First-principles data

The reaction O-H* + InMe3 → O-InMe2* + CH4 (first ligand exchange) on GaAs(110), with one OH on each top Ga and one H on each top As (1.35 nm² cell) was studied in r²SCAN+rVV10, where its ZPE correction to the activation barrier, relative to the adsorbed state equals -0.12 eV, its zero-point energy correction to the transition-state energy relative to the separated reactants equals -0.04 eV, its zero-point correction to E$_{ads}$ before reaction equals 0.09 eV and its zero-point vibrational contribution to the energy of reaction, from isolated reactants to isolated products equals 0.05 eV.
The ligand transfer F* + HI → I* + HF, which hands I to a top Hf atom (originally bonded to 6 F) on amorphous HfF4 (1.39 nm² cell) was studied in r²SCAN+rVV10 (remark: one site of one small amorphous model), where its ZPE correction to the activation energy from the adsorbed state equals -0.05 eV, its zero-point energy correction to the transition-state energy, relative to the separated reactants equals 0.00 eV, its ΔZPE of adsorption before reaction equals 0.06 eV and its difference in zero-point vibrational energy between the separated products and the separated reactants equals 0.07 eV.
Within r²SCAN+rVV10, the reaction O-AlH2(NMe3)* + NH3 → O-AlH(NH2)(NMe3)* + H2 (co-reactant's ligand exchange; following O-H* + AlH3(NMe3) → O-AlH2(NMe3)* + H2; the grafted Al is bonded to one O of the surface) on α-cristobalite SiO2(101) with 4.9 single silanols per nm² (1.63 nm² cell) is found to have a ZPE correction to the activation energy relative to the adsorbed state of -0.05 eV, a zero-point energy correction to the transition-state energy relative to the separated reactants of 0.05 eV, a zero-point correction to the adsorption energy of the unreacted molecule of 0.10 eV and a vibrational zero-point energy of the separated products relative to the separated reactants of -0.13 eV.
Within r²SCAN+rVV10, the reaction O-H* + Ti(OiPr)4 → O-Ti(OiPr)3* + iPrOH (first ligand exchange) on β-Ga$_{2}$O$_{3}$(010), hydroxylated, terminal OH 5.8 nm⁻², bridging OH 5.8 nm⁻² (cell cross-section 1.37 nm² parallel to the surface) (remark: crowded by its periodic images) is found to have a ZPE correction to the activation barrier, relative to the adsorbed state of -0.09 eV and a zero-point energy correction to the transition-state energy relative to the separated reactants of -0.10 eV.
Within r²SCAN+rVV10, the etch step (*Ge)2(*GeI)GeI + H2O(g) → (*Ge)2GeI(OH) + *GeHI (H2O breaking the Ge-Ge dimer bond) on Ge(100)-(2×1) passivated with one I per dimer atom (two per dimer) (simulation cell with a 1.28 nm² cross-section parallel to the surface) is found to have a ZPE correction to the activation energy from the adsorbed state of -0.11 eV, a zero-point energy correction to the transition-state energy, relative to the separated reactants of -0.06 eV, a ΔZPE of adsorption before reaction of 0.05 eV and a ZPE correction to the reaction energy (separated reactants → product) of -0.01 eV.
Within r²SCAN+rVV10, the reaction TiCl3* → TiCl2* + Cl* (further dissociation; following TiCl4 → TiCl3* + Cl*; the grafted Ti is bonded to seven Co of the surface) on unpassivated Co(0001) surface (cell cross-section 0.84 nm² parallel to the surface) is found to have a ΔZPE‡ of -0.02 eV and a zero-point vibrational contribution to the energy of reaction of 0.00 eV.
The reaction Ru(EtCp)2 → C14H17Ru* + H* (dissociative adsorption) on unpassivated Ir(111) surface (cell cross-section 1.02 nm² parallel to the surface) was studied in r²SCAN+rVV10 (remark: other bonds change too), where its ZPE correction to the activation barrier, relative to the adsorbed state equals -0.14 eV.
Within r²SCAN+rVV10, the etch step *GaCl + HCl(g) → *GaCl-Cl + H (on 1 Sb) (HCl splitting its H-Cl bond; once the site has reacted with 1 HCl) on bare (110) surface of GaSb (computational cell spanning 1.58 nm² in the surface plane) (remark: the saddle covers only a later part of the step) is found to have a zero-point energy correction to the barrier relative to the adsorbed reactant of -0.08 eV and a ZPE correction to the transition-state energy relative to the separated reactants of -0.05 eV.
Within r²SCAN+rVV10, the reaction Co(CO)3(NO) → Co(CO)2(NO)* + CO (neutral ligand's displacement) on β-Si$_{3}$N$_{4}$(0001) substrate with reactive-site densities of 6.0 NH$_{2}$/nm² and 6.0 NH/nm² (cell cross-section 1.50 nm² parallel to the surface) is found to have a ZPE correction to the activation barrier, relative to the adsorbed state of -0.04 eV, a zero-point energy correction to the transition-state energy relative to the separated reactants of -0.03 eV, a zero-point correction to E$_{ads}$ before reaction of 0.01 eV and a zero-point vibrational contribution to the energy of reaction, from isolated reactants to isolated products of -0.03 eV.
Within r²SCAN+rVV10, the ligand transfer F* + NbCl5 → Cl* + NbFCl4, which hands Cl to a top Zr atom (originally bonded to 5 F and 3 O) on F-terminated m-ZrO$_{2}$($\bar{1}$11) (18.0 F nm⁻²) (simulation cell with a 1.33 nm² cross-section parallel to the surface) (remark: the starting site has a lower form; the surface is metastable, as it has a lower form) is found to have a ZPE correction to the activation energy from the adsorbed state of 0.00 eV, a zero-point energy correction to the transition-state energy, relative to the separated reactants of 0.02 eV and a ΔZPE of adsorption before reaction of 0.02 eV.
The reaction O-H* + SiCl4 → O-SiCl3* + HCl (first ligand exchange) on hydroxylated In$_{2}$O$_{3}$(111) surface of the bixbyite phase, with 3.4 bridging OH per nm² (calculated in a cell of 1.78 square nanometers) was studied in r²SCAN+rVV10 (remark: the saddle covers only a later part of the step), where its zero-point correction to the activation barrier (from the start of the path) equals -0.07 eV and its zero-point energy correction to the transition-state energy relative to the separated reactants equals -0.07 eV.
Within r²SCAN+rVV10, the etch step *AlF2 + *O + HF(g) + HF(g) → *AlF2-F + *O-H + HF(g) (HF splitting its H-F bond over AlF2 and O, with a second HF as the proton's relay) on amorphous Al$_{2}$O$_{3}$ with an areal fluorine density of 7.2 atoms/nm² (site whose aluminum atom initially binds F, F, O and O at 1.65, 1.72, 1.79 and 1.82 Å respectively, in-plane cell area 1.11 nm²) (remark: one patch of a glass that a learned potential made; one site of one small amorphous model; the surface is metastable, as it has a lower form) is found to have a zero-point energy correction to the barrier relative to the adsorbed reactant of 0.01 eV, a ZPE correction to the transition-state energy relative to the separated reactants of 0.15 eV, a ZPE correction to the coadsorption energy of both molecules before reaction of 0.14 eV and a vibrational zero-point energy of the separated products relative to that of the separated reactants of 0.12 eV.
The reaction GeH3* → GeH2* + H* (decomposition of an adsorbed fragment; the group's H moves to a surface Si atom that is three or more bonds from its site, and its Ge atom bonds to a surface Ge atom that is two bonds from its site) at the two atoms of one dimer (Si-GeH3 and Si-H) on otherwise bare Si$_{0.5}$Ge$_{0.5}$(001)-2×1 surface, biaxially strained by −2.0% to match the in-plane lattice of Si (cell cross-section 2.36 nm² parallel to the surface) was studied in r²SCAN+rVV10 (remark: a structure isn't fully relaxed; one random arrangement of the alloy; the reference surface relaxed to a lower form), where its ΔZPE‡ equals -0.11 eV.
Within r²SCAN+rVV10, the ligand transfer F* + TiCl4 → Cl* + TiFCl3, which hands Cl to a top Sc atom (originally bonded to 6 F) on hexacoordinate site on the (100) face of ScF$_{3}$ (simulation cell with a 1.62 nm² cross-section parallel to the surface) is found to have a ZPE correction to the activation energy from the adsorbed state of -0.01 eV, a zero-point energy correction to the transition-state energy, relative to the separated reactants of 0.03 eV, a ΔZPE of adsorption before reaction of 0.04 eV and a difference in zero-point vibrational energy between the separated products and the separated reactants of 0.01 eV.
Within r²SCAN+rVV10, the reaction In (second layer) + Ge (top layer) → In (top layer) + Ge (second layer) (direct exchange between the top two layers; the two bonded atoms swap places directly, with no adatom or vacancy to help) on clean Ge(001)-2×1 (2.56 nm² cell) (remark: the reference surface relaxed to a lower form) is found to have a ΔZPE‡ of -0.02 eV.
The reaction SiCl4(g) → SiCl3* + Cl* (dissociative adsorption) at two top atoms that face each other across a trough (bare Si and bare Si) on H-covered Si(110) surface, apart from the reacting sites (cell cross-section 1.25 nm² parallel to the surface) was studied in r²SCAN+rVV10, where its ZPE correction to the activation barrier, relative to the adsorbed state equals -0.01 eV, its zero-point energy correction to the transition-state energy relative to the separated reactants equals -0.01 eV, its zero-point correction to E$_{ads}$ before reaction equals 0.01 eV and its ZPE correction to the reaction energy, separated reactants → product equals 0.04 eV.